{"compound": "alpha-V₂O₅", "system": "point defect Fe_V, 1 in 8", "method": "r²SCAN+rVV10", "energy of substitution [eV]": 5.5}
{"compound": "hexagonal ZnTe", "space_group": "P6₃mc, hexagonal", "system": "point defect Au_Zn, 1 in 18", "method": "PBEsol", "energy of substitution [eV]": 1.3}
{"compound": "chalcopyrite MgSiP2", "space_group": "I-42d", "system": "Hf substituting for Mg, 1 in 10", "method": "WC", "remark": "doubtful: it includes the strain energy of another functional's geometry", "energy of substitution [eV]": 1.6}
{"compound": "MgP₄", "space_group": "P1̄, triclinic", "system": "point defect As_P (4-fold site), 1 in 24", "method": "PBEsol", "energy of substitution [eV]": 0.3}
{"compound": "GaS", "space_group": "R3̄m, rhombohedral", "system": "point defect Ir_S, 1 in 14", "method": "HSE06", "remark": "doubtful: it includes the strain energy of another functional's geometry", "energy of substitution [eV]": 4.3}
{"compound": "Pd6Cu2B", "space_group": "Fm-3m", "system": "Ni substituting for Pd, 1 in 24", "method": "HSE06", "energy of substitution [eV]": 0.8}
{"compound": "1T-SiTe₂", "system": "point defect Mn_Si, 1 in 9", "method": "HSE06", "remark": "doubtful: it includes the strain energy of another functional's geometry", "energy of substitution [eV]": -1.1}
{"compound": "AlZnNO", "space_group": "Pca2₁, orthorhombic", "system": "point defect As_N, 1 in 8", "method": "LDA", "remark": "doubtful: it includes the strain energy of another functional's geometry", "energy of substitution [eV]": 4.3}